First-principles data

## K4ZnSb2 [R-3m]
r2SCAN+D4 results
remark: doubtful
harmonic average of the effective mass of holes over crystal directions: 1.755 m₀

## MgLa2SiO6 [R-3]
LMBJ results
harmonic average of the effective mass of holes over crystal directions: 1.964 m₀

## BeCu2GeSe3S [Cm]
HSE06 results
harmonic average of the effective mass of holes over crystal directions: 0.337 m₀
BeCu2GeS4–BeCu2GeSe4 mixing energy (I-42m endmembers as reference): 4.180 meV/atom

## BAl4As4Sb [Imm2]
PBEsol results
remark: doubtful: the gap is so narrow that the bands may be inverted
harmonic average of the effective mass of holes over crystal directions: 0.352 m₀

## LiSrP [P4/nmm]
SOGGA results
harmonic average of the effective mass of holes over crystal directions: 0.260 m₀

## CdSc4P4S [R3m]
r²SCAN results
harmonic average of the effective mass of holes over crystal directions: 2.404 m₀

## SrPbLaTaO6 [Cm]
r²SCAN results
remark: doubtful
harmonic average of the effective mass of holes over crystal directions: 2.147 m₀

## barium yttrium oxide (BaY2O4) [Fd-3m]
PBEsol results
harmonic average of the effective mass of holes over crystal directions: 1.380 m₀
Hill shear modulus: 34.02 GPa
polycrystalline Young's modulus (Hill): 92.73 GPa
C11: 139.9 GPa
C12: 99.09 GPa
experiment: BaY2O4 (orthorhombic, Pnma): Young's modulus 108 GPa

## Rb2Ag2ThO4 [C2/m]
PBEsol results
harmonic average of the effective mass of holes over crystal directions: 1.694 m₀
Hill shear modulus: 19.11 GPa
polycrystalline Young's modulus (Hill): 51.25 GPa
Poisson's ratio (Voigt–Reuss–Hill average): 0.341
polycrystalline longitudinal sound velocity: 3.465 km s⁻¹

## RbMg4P2As [P4/mmm]
mBJ results
remark: doubtful
harmonic average of the effective mass of holes over crystal directions: 1.107 m₀

## Ag2CdSiTe4 [I-42m]
TM results
harmonic average of the effective mass of holes over crystal directions: 0.176 m₀

## MgBeGe2As4 [I-4]
r²SCAN results
harmonic average of the effective mass of holes over crystal directions: 0.212 m₀
Hill shear modulus: 39.46 GPa
polycrystalline Young's modulus (Hill): 98.94 GPa
C11: 102.3 GPa
C12: 47.73 GPa
C13: 48.86 GPa

## AgAl2Se3I [Cm]
r2SCAN+D4 results
harmonic average of the effective mass of holes over crystal directions: 1.078 m₀

## KCs4CuO2Se [P4/mmm]
vdW-DF3-opt1 results
remark: doubtful
harmonic average of the effective mass of holes over crystal directions: 1.949 m₀

## YLu2F3Br6 [C2/m]
rVV10 results
remark: doubtful
harmonic average of the effective mass of holes over crystal directions: 1.652 m₀

## BAl2P2Sb [P3m1]
PBEsol results
harmonic average of the effective mass of holes over crystal directions: 0.271 m₀
Hill shear modulus: 53.12 GPa
polycrystalline Young's modulus (Hill): 133.0 GPa
C11: 169.1 GPa
C12: 50.10 GPa

## Mg2HgZnS4 [P-4m2]
r²SCAN results
harmonic average of the effective mass of holes over crystal directions: 0.582 m₀

## Ba4As9P3 [P1]
PBEsol results
harmonic average of the effective mass of holes over crystal directions: 0.814 m₀
Hill shear modulus: 19.34 GPa
polycrystalline Young's modulus (Hill): 49.57 GPa
frequency of the highest optical mode at Γ in the computed cell: 433.7 cm-1
BaP3–BaAs3 mixing energy (P21/c endmembers as reference): 1.927 meV/atom
Poisson's ratio (Voigt–Reuss–Hill average): 0.281

## KIrTe2 [P-3m1]
PBEsol+SOC results
harmonic average of the effective mass of holes over crystal directions: 0.530 m₀

## Hf2Se4IBr3 [P1]
HSE06+D3(BJ) results
harmonic average of the effective mass of holes over crystal directions: 1.308 m₀
HfSe2I2–HfSe2Br2 mixing energy (C2/m endmembers as reference): 6.704 meV/atom

## Hf2H4SeS3 [Cm]
TASK results
remark: doubtful
harmonic average of the effective mass of holes over crystal directions: 0.409 m₀

## NaLiAl2Se4 [I-4]
TASK results
remark: doubtful
harmonic average of the effective mass of holes over crystal directions: 0.801 m₀

## GaAlBSb3 [C2221]
TASK results
harmonic average of the effective mass of holes over crystal directions: 0.163 m₀

## K2CdSnCl6 [R-3]
r²SCAN results
harmonic average of the effective mass of holes over crystal directions: 0.933 m₀
frequency of the highest optical mode at Γ in the computed cell: 258.4 cm-1

## Ga4SnSb2Se [I-42m]
r²SCAN results
remark: doubtful: the gap is so narrow that the bands may be inverted
harmonic average of the effective mass of holes over crystal directions: 0.054 m₀

## Cu2AlBSe4 [I-4]
vdW-DF3-opt1 results
harmonic average of the effective mass of holes over crystal directions: 0.386 m₀

## Ga3Al3B2As8 [R3m]
PBEsol+D3(BJ) results
harmonic average of the effective mass of holes over crystal directions: 0.195 m₀

## SrIn2I4 [C2/m]
LDA results
harmonic average of the effective mass of holes over crystal directions: 1.075 m₀

## Lu2AlInO6 [P21/c]
r²SCAN results
remark: doubtful
harmonic average of the effective mass of holes over crystal directions: 2.621 m₀

## NaAg3ZrSe4 [P-43m]
AK13 results
harmonic average of the effective mass of holes over crystal directions: 0.916 m₀

## Mg5CdS2Se4 [P1]
PBEsol results
harmonic average of the effective mass of holes over crystal directions: 0.504 m₀
Hill shear modulus: 15.93 GPa
polycrystalline Young's modulus (Hill): 43.30 GPa
Poisson's ratio (Voigt–Reuss–Hill average): 0.359
polycrystalline longitudinal sound velocity: 4.639 km s⁻¹

## RbNaZnS2 [C2/c]
r2SCAN+D3(BJ) results
harmonic average of the effective mass of holes over crystal directions: 0.993 m₀